Calculated properties

[r2SCAN+rVV10] trigonal NaYZnCl₆ in #163: VB1–VB2 splitting = 0.00 eV
[r2SCAN] tetragonal IrAl₅ in #140: volume = 16.6 Å³/atom
[r2SCAN] Mg5ZrPd4 in P4/mmm: per-atom electron population of the occupied Zr(4d) states = 3.4, centre of gravity of the occupied Zr 4d states with respect to the Fermi energy = -1.21 eV, per-atom electron population of the occupied Pd(4d) states = 9.7, centre of gravity of the occupied Pd 4d states with respect to the Fermi energy = -3.24 eV
[r2SCAN+rVV10] monoclinic C₁₃H₂₁NO₃ in #4: C44 = 6.3 GPa, C55 = 5.0 GPa, C66 = 7.3 GPa, C15 = 0.2 GPa, C25 = 3.2 GPa, C35 = -1.0 GPa
[r2SCAN+rVV10] AgVP2Se6 in P1: average QTAIM charge of Ag = 0.37 e, average QTAIM charge of V = 1.37 e, average QTAIM charge of P = 0.39 e, average QTAIM charge of Se = -0.42 e
[r2SCAN] SrY3Pt8 in P3m1: imaginary part of the dielectric constant due to interband transitions at 0.5 eV = 65, imaginary part of the dielectric constant due to interband transitions at 0.75 eV = 58, imaginary part of the dielectric constant due to interband transitions at 1 eV = 39, imaginary part of the dielectric constant due to interband transitions at 1.25 eV = 34, imaginary part of the dielectric constant due to interband transitions at 1.5 eV = 27, imaginary part of the dielectric constant due to interband transitions at 2 eV = 20
[r2SCAN] rhombohedral Pt₃Ag in #166: ρλ product along the least favorable axis = 19.8 ×10⁻¹⁶ Ω m²
[r2SCAN+U] K2Cu2(SO4)3 in P212121: NN S–O separation = 1.45 Å, NN Cu–O separation = 1.93 Å, NN K–O separation = 2.68 Å
[r2SCAN+rVV10] triclinic K₂NaIBr₆ in #2: Na quadrupolar coupling magnitude = 1.89 MHz, highest nuclear quadrupole resonance frequency of sodium = 0.968 MHz, principal component of the electric field gradient at the iodine site = -146 ×10²¹ V/m², η of the EFG at I = 0.21, I quadrupolar coupling magnitude = 2432 MHz, highest nuclear quadrupole resonance frequency of iodine = 724 MHz
[r2SCAN+rVV10] rhombohedral AsTe₃ in #166: modulus of elasticity in shear = 12.1 GPa, Young modulus = 34.0 GPa, negative ratio of transverse to axial strain = 0.41, mass density = 6.69 g cm⁻³, modulus of hydrostatic compression = 61.2 GPa, elastic anisotropy (universal index) = 4.9
[r2SCAN] orthorhombic Hf₃Ni₂Zn₉ in #71: E_form = -0.26 eV atom⁻¹
[r2SCAN+rVV10] tetragonal GaSn₂Bi in #122: volume = 33.3 Å³/atom
[r2SCAN] triclinic Ni₂RuSe₄ in #2: calculated band gap = 0.00 eV
[r2SCAN+rVV10] Fr2PCl5 in I4mm: electron effective mass for density of states calculations = 2.6 mₑ, N_c at 300 K = 1.1e+20 per cm³, energy separation to the next conduction band = 0.39 eV, hole eff. mass = 3.0 mₑ, valence band DOS mass = 6.4 mₑ, effective density of states in the valence band at 300 K = 4.1e+20 per cm³
[r2SCAN with spin–orbit coupling] triclinic HgAl₂Te₃S in #1: bandgap (r2SCAN, SOC included) = 1.45 eV
[r2SCAN] CaFeAgP in P4/nmm: d ln M/d ln V = 0.82, modulus of hydrostatic compression = 60.1 GPa